First-principles data

- KCrSnS4 (space group Pm, #6): r²SCAN+rVV10 density 3.32 g/cm3, ΔE vs. competing phases -15 meV/atom, cohesive energy 3.93 eV/atom [lab value: KCrSnS4 (trigonal): density 3.06 g/cm³ (115 K, calculated from X-ray cell)]
- CaLa2ThAs4 (space group P4/mmm): DFT-r2SCAN density 6.19 g/cm3, ΔE vs. competing phases 46 meV/atom, cohesive energy 5.10 eV/atom, N(EF) 0.08 per eV per atom